Simulation summary

Q: What does rev-vdW-DF2//r²SCAN+rVV10 give for the reaction O-H* + MoCl5 → O-MoCl4* + HCl at a full inhibitor layer of trimethoxy(propyl)silane (bound by Si(nPr)(OMe)3 + H* → SiC5H13O2* + CH4O; 2.8 per nm²) on OH-terminated amorphous SiO2 (4.1 OH nm⁻²) (lateral cell area: 1.45 nm²) (remark: not checked against measurements; a higher saddle may lie on the way; one patch of a glass that a learned potential made; the slab has a lower form)?
A: The ΔETS (vs. separated reactants) is 2.70 eV, the transition-state energy relative to the adsorbed state is 3.17 eV and the shift of the transition-state energy by the inhibitor, inhibited less uninhibited surface, each at its best site is 3.01 eV.

Q: What does RPA@PBEsol//r²SCAN+rVV10 give for H2S adsorption on OH- and H-covered Ge(100)-2×1, one OH and one H per dimer, all OH on the same side of the row (associative (non-dissociative) adsorption at 0.78 nm⁻²) (remark: not checked against measurements)?
A: The adsorption energy, defined as E(adsorbate/surface) − E(surface) − E(free adsorbate) is -0.33 eV.

Q: What does ωB97M(2)//PBE0-D3(BJ) give for the gas-phase reaction Ni(MeCp)(allyl) → Ni(allyl) + MeCp (remark: not checked against measurements; far from the other functionals)?
A: The bond dissociation energy at 298 K (as an enthalpy) is 479.7 kJ mol⁻¹.

Q: What does r²SCAN+rVV10//rev-vdW-DF2 give for N2H4(ads) on Ru(0001) precovered with cyclopentadienyl (Cp) groups at 1.9 per nm² (simulation cell of 1.59 nm² in the surface plane) (remark: the same calculation in rev-vdW-DF2 missed its lab check on clean surfaces; the clean surface's cell may differ in width)?
A: The shift in adsorption energy vs. the clean surface (positive if weaker) is 0.45 eV.

Q: What does harmonic transition-state theory on RPBE//rev-vdW-DF2 give for HCOOH(a) → HCO(a) + OH(a) on fluorine-precovered molybdenum (110) at 7.1 F nm⁻² (simulation cell of 1.12 nm² in the surface plane) (remark: the barrier may be too high, as the path starts above the reactants' lowest state; the layer rearranges into a higher form than its reference, and a lower one may exist; any barrier to entering the layer is left out)?
A: The log10 of the reactive sticking coefficient at 300 °C, neglecting site blocking by the layer is -8.2.

Task: estimate the LC-ωPBE-D3(BJ)/SMD//B3LYP-D4 result for the aqueous cleavage of the Hf-N bond of Hf(NH2)3-NHHf(NH2)3 (a cluster model of a nitrogen-rich nitride of Hf) by HF (plus 3 explicit H2O, etchant conc. 1 M, route beginning with attachment of the incoming group to the metal) (remark: this method missed its lab check; includes the metal's uptake of water; the metal may hold too few waters; forms with a further bridge, which can be much lower, were left out).
Answer: free energy of the pre-reaction complex with respect to the isolated reactants at 25 °C -391.8 kJ mol⁻¹, activation free energy from the separated reactants to the first transition state (Hf–F bond formation) at 25 °C -386.3 kJ mol⁻¹, Gibbs free energy change from the separated reactants to the bond-intact intermediate bearing a new non-water ligand on the metal center at 25 °C -464.1 kJ mol⁻¹, Gibbs free energy change ΔG on going from the separated reactants to the second TS (Hf–N scission) at 25 °C -411.0 kJ mol⁻¹ and Gibbs energy ΔG of the post-reactive complex relative to the reactants at infinite separation (25 °C) -419.3 kJ mol⁻¹

Q: What does rev-vdW-DF2 give for the dissociation of adsorbed SiI2N(CH3)2 into adsorbed SiIN(CH3)2 and adsorbed I on the Si-terminated (021) surface of C49-TiSi2 (indexed with a < c < b) (remark: not checked against measurements)?
A: The reaction energy E_rxn, non-interacting separate adsorbates is -0.68 eV.

Q: What does HSE06 ΔSCF give for an O atom (bonded to 3 Al at 1.79 to 1.93 Å; 3.6 Å into the amorphous Al2O3 from the interface) in a stack of amorphous Al2O3/amorphous InGaZn4O7 heterostructure (remark: atoms' shifts narrowly missed their lab check; one small model of the interface; includes this model's interface dipole)?
A: The O 1s binding energy shift relative to the average inside the amorphous InGaZn4O7 is 0.68 eV.

Q: What does r²SCAN+rVV10 give for the reaction Si-O + H2O → Si-OH + H-O of one molecule with one Si-O bond in organosilicate glass (SiCOH) with one methyl group to three Si (modelled as Si30C10O55H30) (at one 1.64 Å bond picked for a low transition state, with the attacked Si bonded to 3 O and 1 C, and the leaving O to 2 Si at an angle of 124° to the bond) (remark: this method missed its lab check on reaction energies; the glass is a bond-switching model)?
A: The reaction free energy ΔG (T = 25 °C, p = 1 bar for each gas) is 0.20 eV, the reaction free energy ΔG (T = 400 °C, p = 1 bar for each gas) is 0.81 eV and the reaction free energy ΔG (T = 900 °C, p = 1 bar for each gas) is 1.58 eV.

Q: What does r²SCAN+rVV10 give for the reaction Hf(NMe2)4 → Hf(NMe2)3* + NMe2* (Hf(NMe2)4 = tetrakis(dimethylamido)hafnium) at a full inhibitor layer of trimethoxy(propyl)silane (bound by Si(nPr)(OMe)3 → SiC5H13O2* + CH2O* + ½ H2; 2.0 per nm²) on bare W(110) slab (lateral cell area: 1.48 nm²) (remark: the inhibitors move aside, over an unknown barrier)?
A: The Hf–N distance between the reacting atoms in the transition state is 3.43 angstrom and the N–W distance between the reacting atoms in the transition state is 2.03 angstrom.

Q: What does HISS give for interstitial hydrogen in low-density amorphous InGaZnO4 (4.75 g/cm³) (mean over samples, Fermi level at the conduction band minimum, against ½H2) (remark: a learned potential made the glass; the activation energy is too high, to judge by measurements)?
A: The combined formation (lowest) and long-range migration energy, E_f + Eb, in the +1 charge state is 0.97 eV.

Q: What does RPBE//r²SCAN+rVV10 give for the reaction La* + 3 Cl* + PMe3(g) → La vacancy + LaCl3(PMe3)(g) at a top La atom (originally bonded to 8 Cl) on LaCl3(10-10) (1.96 nm² cell) (remark: not checked against measurements)?
A: The overall reaction energy, normalised to the number of atoms removed is 1.38 eV.

Task: estimate the B2GP-PLYP-D3(BJ)//ωB97X-D3(BJ) result for the gas-phase ion-pair formation e⁻ + Rh(Me-amd)(C2H4)2 → Rh(C2H4)2⁺ + Me-amd⁻ + e⁻ (Me-amd: N,N'-dimethylacetamidinato) (remark: not checked against measurements; a ground state's spin is unsure).
Answer: thermochemical onset at 0 K 8.67 eV

Task: estimate the ωB97M-V//r²SCAN+rVV10 result for acetic acid adsorbed on bare monoclinic ZrO2(-111) (coverage 0.75 per nm², reacted: split into C2H3O2 (on Zr) and H (on O), 1 O-H bond opened) (remark: other products may be lower).
Answer: reaction energy for chemisorption from the gas, with reaction at the surface (negative = exothermic) -2.93 eV

Task: estimate the ωB97M-V//ωB97X-D3(BJ) result for the gas-phase dissociation PtMe⁻ → Pt + CH3⁻ (remark: not checked against measurements; unsure, as CCSD(T) disagrees; includes a large, rough spin-orbit shift; a ground state's spin is unsure).
Answer: ΔE_diss(0 K) 4.10 eV

Task: estimate the r2SCAN result for a free-standing 1.27 nm diameter [111] nanowire of NiAl (space group Pm-3m) (54 atoms per repeat, as Al27Ni27) (remark: this method missed its lab check on elements' work functions).
Answer: Φ 4.74 eV